Calculated properties

r²SCAN run on Ag3Ca in P63/mmc finished: rigidity modulus = 10 GPa, tensile modulus = 27 GPa
r²SCAN run on VAg2LiS4 in Pmn21 finished: net magnetization = 0.0 μB per atom
HSE run on CsTaO3 in C2/m finished: computed minimum direct band gap = 5.19 eV, computed fundamental gap including spin–orbit effects = 5.02 eV, crystal density = 6.73 g/cm^3, signed distance to the hull of all other phases (positive above) = 18 meV per atom
r2SCAN+rVV10 run on TaKSe3(10-10) surface in P63/mmc finished: γ_surf = 0.2 J m-2
Meep, on r2SCAN run on Ta3NbMo2C2N4 in Pm finished: extinction ratio of the wire grid at 365 nm = 31.2 dB, transmittance of the wire-grid polariser at a wavelength of 365 nm = 65 %
r²SCAN run on Pt2NiV(211) surface in Pmmn, no spin finished: γ_surf = 2.4 J m-2
HSE run on CdCl2O8 in P-3m1 finished: computed energy band gap = 5.3 eV
r²SCAN run on SnIr4Ti3HfSb3 in P-43m finished: crystal density = 11.04 g/cm^3, signed distance to the hull of all other phases (positive above) = 27 meV per atom, cohesive energy = 5.87 eV atom⁻¹, DOS(E_F) = 0.71 per eV per atom
r2SCAN+U run on GeVB2O6 in R-3 finished: bulk modulus B_0 = 180 GPa
r2SCAN+U run on bismuth pyrotitanate in P41212 (remark: with spin-orbit coupling) finished: signed distance to the hull of all other phases (positive above) = 31 meV per atom
HSE06+D3 run on Cu2CdGeO4 in P2/m finished: net magnetization = 0.0 μB per atom
r²SCAN run on CdYbCs2F6 in Fm-3m finished: ΔE_f = -3.2 eV atom⁻¹
r²SCAN run on ZnCuLuAs2 in P3m1, temperature: 300 finished: lattice thermal conductivity along [001] at 300 K obtained by solving the BTE with r2SCAN force constants = 1.60 W/(m·K)
strained cells' stresses (r2SCAN) run on chalcopyrite beryllium silicon nitride, temperature: 300, bands: hse06, carriers: holes, doping: 19 finished: longitudinal elastic constant supplied to AMSET = 489 GPa
r2SCAN+U run on FeYCaO4(100) surface in Cmc21 (remark: may be polar) finished: γ_surf = 1.9 J m-2
r²SCAN run on Cu9Mn3La2P7 in P-6 finished: ΔE_f = -0.6 eV atom⁻¹
r²SCAN run on IrRe(10-10) surface in P-6m2 finished: γ_surf = 3.3 J m-2
r²SCAN run on In7B6Se6 in R-3 finished: rigidity modulus = 8 GPa, tensile modulus = 18 GPa
r²SCAN run on tin(II) bromide iodide in Pnma finished: bulk modulus B_0 = 10 GPa
r²SCAN run on Hf4AgLaBa2O12 in Pm finished: atomic volume = 14 Å³ per atom
r²SCAN run on SiC in R-3m finished: bulk modulus B_0 = 82 GPa; vs experimental value: SiC (phase not stated): bulk modulus = 224 GPa
Meep, on r2SCAN+U with the gap of HSE06 run on infinite-layer CuCaO2 finished: extinction ratio of the wire grid at 365 nm = 11.6 dB, transmittance of the wire-grid polariser at a wavelength of 365 nm = 79 %
r²SCAN run on Al7Ga5O17(010) surface in Cm finished: γ_surf = 1.6 J m-2
a learned potential, harmonic, on a structure that the potential relaxed and DFT didn't run on TiCuLi2O4 in C2/m finished: frequency of the softest zone-centre optic mode with a machine-learning interatomic potential (negative when imaginary) = -39 cm-1, highest Γ-point phonon frequency without LO-TO splitting (machine-learning potential) = 653 cm-1, minimum phonon frequency over cell-doubling q-points with a machine-learned interatomic potential (negative values denote imaginary frequencies) = -38 cm-1, most negative phonon frequency (MLIP, 0 if no imaginary modes) = -39 cm-1, highest phonon wavenumber calculated with a machine-learning force field = 766 cm-1